crystal; symmetry; functional; result
TiMnFe4; F-43m; r²SCAN; "modulus of rigidity (G) 86.1 GPa; elastic modulus 218 GPa; Poisson coefficient 0.26; calculated density 7.01 g/cc; bulk modulus 155 GPa; universal anisotropy index (5G_V/G_R + K_V/K_R − 6) 0.01"
Y2Sc4Ge3O2; No. 139; r²SCAN; "mean atoms-in-molecules (AIM) charge on Y 1.71 e; mean atoms-in-molecules (AIM) charge on Sc 1.57 e; mean atoms-in-molecules (AIM) charge on Ge -2.23 e; mean atoms-in-molecules (AIM) charge on O -1.49 e"
CsAtO3; R3m; HSE06; calculated bandgap energy 3.2 eV
Ca3Mg2In9; Immm; r²SCAN; cell volume per atom 26 Å³/atom
YB12; Fm-3m; r²SCAN; "average Bader volume per Y atom 12.3 Å³; average Bader volume per B atom 7.7 Å³"
MnP2; No. 58; r²SCAN; "manganese 3d occupation number per atom 5.9; DOS-weighted average of E − E_F over occupied Mn 3d states -2.28 eV; phosphorus 3p occupation number per atom 3.5; DOS-weighted average of E − E_F over occupied P 3p states -4.06 eV"
Y8Au3Te4Se; R-3m; r²SCAN+rVV10; "plasma frequency ω_p 2.12 eV; rms Fermi velocity ⟨v_F²⟩^(1/2) 2.69 ×10⁵ m/s; ρ·λ 32.7 ×10⁻¹⁶ Ω m²; minimum plasma frequency 1.97 eV; Drude plasma energy (maximum over directions) 2.39 eV; ρλ along the most favorable axis 28.1 ×10⁻¹⁶ Ω m²"
SrSnTa2O7; No. 119; r²SCAN; enthalpy of formation -2.8 eV per atom
Hf4NbN4; I4/m; r²SCAN; "Fermi-level density of states g(E_F) in the presence of SOC 0.31 per eV per atom; E_coh (SOC) 7.16 eV per atom"
CeTaO4; No. 88; r²SCAN+U; "m_e* (DOS) 20 m₀; electron effective density of states (Nc) at 300 K 2.3e+21 per cm³; gap to the next-higher conduction band in the same spin channel 0.00 eV; separation between the spin-up and spin-down conduction band minima 0.37 eV; effective mass (holes) 23 m₀; hole DOS effective mass 9.2 m₀"
TiTa4Nb3; No. 47; r²SCAN; enthalpy of formation 0.0 eV per atom
HgVBr3; No. 2; r²SCAN+U+rVV10; "V–Br nearest-neighbor distance 2.49 angstrom; Hg–Hg nearest-neighbor distance 3.54 angstrom"